DFT results

Calculations on Mo at the fcc Cu Σ9 (221)[1-10] symmetric tilt GB (most stable site, one solute atom per 0.77 nm²) with r2SCAN yield a shortest Mo-Cu distance from the solute of 2.43 Å, a Bader charge of the Mo solute of 0.63 e, a Hirshfeld magnetic moment of the Mo solute of 0.67 μB and a Voronoi volume of the Mo solute of 13.5 Å³.